Computed values

Sr6Si2SO (C2/m, monoclinic); MACE-MPA-0 (machine-learned potential); bulk modulus B0: 36 GPa
PdGeBi (C2/m, monoclinic); DFT-PBEsol; bulk modulus B0: 88 GPa
RuRh4Pt7 (P-3m1); DFT-HSE06; bulk modulus B0: 287 GPa
Co3Cu2NiAl6 (Pm); MACE-MPA-0 (machine-learned potential); bulk modulus B0: 164 GPa
Ba2Cu2O3 (C2/m, monoclinic); SG4; bulk modulus B0: 49 GPa
Cu2InSb (Pmc21); MACE-MPA-0 (machine-learned potential); bulk modulus B0: 69 GPa
Mg4Zn4SeTe7 (Pmm2, orthorhombic); DFT-HSE06; bulk modulus B0: 43 GPa
Pt2Pd7 (P-31m); DFT-PBEsol; bulk modulus B0: 224 GPa
Ba2Ga2Al2Se5S3 (P1, triclinic); DFT-PBEsol; bulk modulus B0: 32 GPa
CuZnGaS3 (Cm); DFT-PBEsol; bulk modulus B0: 84 GPa
Ru6Pt (P-3m1, trigonal); GFN1-xTB (tight binding); bulk modulus B0: 180 GPa
Hf2NbVN4 (Cm, monoclinic); SevenNet-l3i5 (machine-learned potential); bulk modulus B0: 248 GPa